Calculated properties

At the r2SCAN level, Ho2Nb3Si4 (Pnma) shows a bulk modulus of 147 GPa.

According to r2SCAN+U, MnNi6O8 (Cmmm) has a ΔHf of -1.34 eV atom⁻¹.